Simulation summary

Formula  Symmetry  Case  Functional  Theoretical highest occupied to lowest unoccupied eigenvalue gap [eV]  net spin magnetic moment per cell [Bohr magnetons]  Largest on-site spin moment [Bohr magnetons]
monoclinic GeSi3O8  C2, no. 5  neutral vacant Si site (Va_Si) (site 2 of 2), 24-atom host supercell  PBE0@PBE  2.783  4  0.560